Calculated properties

We ran transition-state theory on r²SCAN+rVV10 on the reaction Si-O + CH3OH → Si-OCH3 + H-O of one molecule with one Si-O bond in amorphous SiO2 with one OH group to six Si (modelled as Si36O75H6) (at one 1.61 Å bond picked as typical, with the attacked Si bonded to 4 O, and the leaving O to 2 Si at an angle of 156° to the bond) (remark: not checked against measurements; the glass is a bond-switching model; no tunnelling or back reaction) and found that its pre-exponential factor including the ZPE term at 900 °C (log10 of the value in s⁻¹) is 13.0.
We ran LAK on r²SCAN geometries on a Ga atom (bonded to 5 O at 1.85 to 2.04 Å) in a-InGaO (In:Ga = 1:2) (defect-free, quenched sample 8) (remark: such values missed their lab check; a learned potential made the glass) and found that its C_Q (e²qQ/h) of ⁷¹Ga is -12.6 MHz.
We ran HSE06 ΔSCF on r²SCAN+rVV10 geometries on a C atom (in a molecule with no bond to the surface; bonded to 3 H and Si; one of 3 alike) of intact adsorbed SiMe3(OH) on OH-terminated α-cristobalite SiO2(101) bearing 4.9 single Si–OH groups per square nanometer (coverage 0.61 per nm²) (remark: its lab check passed, but had no case like this) and found that its EB(C 1s) (adsorbate-free surface E_vac = 0, calibrated to one experimental line) is 289.99 eV.
When an O atom (bonded to 4 Zn; 2.46 Å from the defect) at an O vacancy (charge 0; the missing O was bonded to 1 Ga and 2 Zn; nearest metals Zn at 1.3 Å, Ga at 1.6 Å, Zn at 2.2 Å, Zn at 3.4 Å and Ga at 3.4 Å) in a-GaZnO (Ga:Zn = 1:2) is calculated with LAK on r²SCAN geometries (remark: such values missed their lab check; a learned potential made the glass), the ¹⁷O C_Q is 3.42 MHz.
When the reaction Mo(CH2CHCH2)Cp(CO)2* → Mo(CH2CHCH2)Cp(CO)* + CO* on Mo(110) precovered with 9.1 CO per nm² (1.75 nm² cell) is calculated with harmonic transition-state theory on RPBE//rev-vdW-DF2 (remark: any barrier to entering the layer is left out; may be too fast, as any rise to the separated fragments isn't counted), the log10(reaction probability per collision from the gas) at 300 °C, site blocking by the layer ignored is -34.3.
When the surface reaction CH3C_ads → CH3_ads + C_ads at the Si/Ti-terminated (0001) surface of Ti5Si3 is calculated with harmonic transition-state theory on RPBE//rev-vdW-DF2 (remark: the program warned about an electronic state; the barrier may be far too high, as the top wasn't joined to the reactant; no saddle, as the path falls straight to the products), the log10(kf/s⁻¹) at 200 °C is -3.6, the log10(kf/s⁻¹) at 300 °C is -0.9 and the log10(kf/s⁻¹) at 400 °C is 1.1.
When a free-standing (100) slab of nonpolar orthorhombic (Pbcn) ZrO2 with 6 cation layers (indexed on a 5.0 × 5.6 × 5.2 Å cell, with 1 × (O replaced by 2 F) on each face per 29 Å² cell) is calculated with HSE06 on r²SCAN+rVV10 geometries (remark: this method missed its lab check; the Pbcn crystal isn't quite a minimum; the k-mesh can miss a band edge), the E_vac − E_VBM(bulk) averaged over both surfaces is 9.86 eV.
We ran PBE0-D3(BJ)//ωB97X-D3(BJ) on the product complex of the gas-phase protolysis Hf(N(CH3)2)3Cp + HCOOH → Hf(N(CH3)2)3(HCOO) + CpH (singlet) (remark: not checked against measurements) and found that its enthalpy relative to the separated reactants at 298 K is -50.3 kJ mol⁻¹.
When an O atom (bonded to 1 In and 3 Zn at 1.91 to 2.08 Å) in amorphous In-Zn oxide (In:Zn = 1:2) (defect-free, quenched sample 3) is calculated with r²SCAN with semicore states (remark: such values missed their lab check; a learned potential made the glass), the ¹⁷O C_Q is 2.82 MHz.
When one N2 molecule in amorphous hydrogenated silicon-rich nitride (SiN:H) with 13 atomic percent hydrogen (simulation cell Si52N56H16) (at one cell's bottleneck, in a ring of 6 Si and 3 N atoms, centred 1.44 Å from the nearest atom of the undisturbed glass, closest contact N to N 2.18 Å) is calculated with rev-vdW-DF2 on r²SCAN+rVV10 geometries (remark: not checked against measurements; the glass is a bond-switching model; for the intact gas, which may also react with the glass; the gas is partly an ion, which semilocal DFT favours), the activation energy for permeation, from the gas phase to the top of the easiest path through the glass is 4.56 eV and the diffusion energy barrier ΔE_diff (top of the easiest pathway through the glass, with the lowest-energy site as zero) is 4.21 eV.
We ran LC-ωPBE-D3(BJ)/SMD//B3LYP-D4 on the aq. reaction forming Si(OH)(NH2)3 plus SiF(OH)3 from HF plus Si(NH2)3(OSi(OH)3) (undissociated molecules at 1 mol/L in pure water, no explicit solvent) (remark: checked against only a few measurements; the continuum hydrates HF too weakly) and found that its G(products) − G(reactants) at 25 °C is -23.5 kJ mol⁻¹.
We ran PBEsol on r²SCAN geometries on Cd impurity in dinickel silicide [Pnma, orthorhombic] (rich limits set by the pure elements or spontaneous vacancies, ignoring other compounds) (remark: not checked against measurements; the whole cell distorts, so it may depend on the cell's size; this route is in doubt) and found that its equilibrium interstitial diffusion activation energy Q in the Ni-rich limit, measured from its lowest-energy site is 6.30 eV and its equilibrium interstitial diffusion activation energy Q in the Si-rich limit, measured from its lowest-energy site is 5.04 eV.
When F on O's site next to Mg on Al's site in alpha-Al2O3 [R-3c] (charge -1, spin 1/2, about C1 symmetry, nucleus: Al with 5 O at 1.83 to 2.00 Å, 2.69 Å from the atom with the most spin) is calculated with r²SCAN on HSE06 geometries (remark: this charge is never the stable one; the isotropic part lacks core polarization), the ²⁷Al isotropic hyperfine coupling constant is 203 MHz and the ²⁷Al anisotropic hyperfine constant b (A∥ = a + 2b) is 10.2 MHz.
We ran DFT-LDA on charge-compensated Ga-doped tetragonal Hf0.5Zr0.5O2 (P42/nmc) with Ga on 12.5% of cation sites and vacancies on 3.12% of O sites (clamped to the polar phase's (001) plane at 0% biaxial strain, in its own lowest orientation, one quasi-random Hf14Zr14Ga4O62 cell) (remark: the same calculation in r2SCAN+rVV10 missed its lab check; the tetragonal cell is distorted, and is tetragonal only on average) and found that its energy relative to the polar orthorhombic Pca2_1 film is -29.9 meV per formula unit.
When the point defect W_Ge in germanium-I (at the measured lattice, charge -1, spin 1/2, about D2d symmetry, nucleus: Ge with 4 Ge at 2.45 Å, 8.01 Å from the atom with the most spin, mean of 4 alike) is calculated with HSE, the site spin magnetisation (Voronoi-cell integration) is 0.002 electrons.
When the point defect Ni_Ti in rutile titania [P4_2/mnm, tetragonal] (charge -2, spin 1, about D2h symmetry, nucleus: Ni with 6 O at 2.04 to 2.05 Å, part of the defect and with the most spin) is calculated with HSE (remark: transition-metal guests' couplings missed their lab check; the orbital term is left out, and may be large), the ⁶¹Ni anisotropic hyperfine interaction constant b (A∥ = a + 2b) is -4.33 MHz.
We ran RPBE//rev-vdW-DF2 on SiH4* → SiH3* + H* on F-precovered, Si-terminated tetragonal MoSi2(112) (9.7 F/nm²) (1.24 nm² cell) (remark: not checked against measurements; the surface itself rearranges; may include a further rebuilding of the surface) and found that its reaction energy E_rxn, non-interacting separate adsorbates is 0.15 eV.
We ran r²SCAN on B at the Σ17 (530)[001] symmetric tilt boundary in bcc W (one solute atom per 0.88 nm²) (remark: not checked against measurements) and found that its ΔE_seg,FS from interstitial bulk W, minimum-energy site on either fracture surface, negative if bound is -4.02 eV.
When adsorbed SiH3SiHSiH3 on Si-terminated NbSi2(10-12) carrying 5.2 pre-adsorbed I per nm² (1.53 nm² cell) is calculated with rev-vdW-DF2 (remark: the surface itself rearranges; the layer rearranges into a higher form than its reference, and a lower one may exist), the shortest Si_ads–Si_surf distance is 2.32 Å, the minimum adsorbate–surface Si–Nb distance is 2.90 Å, the minimum adsorbate–surface H–Nb distance is 2.01 Å, the longest Si-H bond length in the adsorbate is 1.60 Å and the silicon–silicon bond length in the adsorbate is 2.35 Å.
When the (Si_Ga–Te_P) defect complex in zincblende gallium(III) phosphide (charge +1, spin 1/2, about C3v symmetry, nucleus: P with 4 Ga at 2.36 to 2.37 Å, 5.88 Å from the atom with the most spin, mean of 6 alike) is calculated with HSE (remark: this charge is never the stable one; rough, as it's sensitive to the k-mesh; the isotropic part lacks core polarization), the weakest principal phosphorus-31 hyperfine coupling is 14.9 MHz, the intermediate-magnitude principal value of the ³¹P hyperfine tensor is 15.4 MHz and the largest-magnitude eigenvalue of A(³¹P) is 18.1 MHz.
We ran rev-vdW-DF2 on the reaction Ti(N(CH3)2)3Cp(g) + 2 SiH4(g) → TiSi2(s) + C2H4(g) + 3 HCN(g) + 6 CH4(g) (remark: this method missed its lab check, putting depositions too far uphill) and found that its electronic energy change of the reaction, ΔE is 0.54 eV, its free energy of reaction, ΔGr, at 200 °C and a partial pressure of 1 bar for each gas is -4.41 eV, its free energy of reaction, ΔGr, at 300 °C and a partial pressure of 1 bar for each gas is -5.43 eV and its free energy of reaction, ΔGr, at 400 °C and a partial pressure of 1 bar for each gas is -6.43 eV.
We ran r²SCAN with HSE06 band edges on Bi on Ge's site in α-quartz GeO2 [P3121] (remark: spin-orbit coupling matters here, and is left out; the host's gap may be too narrow; this method missed its lab check) and found that its E(+/0) - E_VBM is 2.32 eV, its E_CBM - E(+/0) is 3.16 eV, its E(0/-) - E_VBM is 3.05 eV and its E_CBM - E(0/-) is 2.43 eV.
We ran rev-vdW-DF2 on an isolated Mn atom adsorbed on graphene at +3% biaxial strain (remark: the same calculation in r2SCAN+rVV10 missed its lab check on barriers; a closer site of lower spin may have been missed) and found that its hopping barrier along the easiest diffusion direction is 0.082 eV.
When the reactant complex of the gas-phase ligand exchange Ru(acac)2(CO)2 + Al(CH3)2Cl → Ru(acac)Cl(CO)2 + Al(acac)(CH3)2 (singlet; acac: acetylacetonate) is calculated with PBE0-D3(BJ)//ωB97X-D3(BJ) (remark: not checked against measurements), the enthalpy relative to the separated reactants at 298 K is -90.7 kJ mol⁻¹.